tetragonal GaAlSb2 (space group #122)
functional: HSE
average volume per atom: 29.1 Å^3/atom

tetragonal NaCa3ZnAsSe3 (space group #129)
functional: r2SCAN+rVV10
average volume per atom: 23.8 Å^3/atom

trigonal Nb2MoC3 (space group #164)
functional: r²SCAN
average volume per atom: 10.9 Å^3/atom

LiZnAlS3 (space group P21)
functional: r²SCAN
average volume per atom: 19.7 Å^3/atom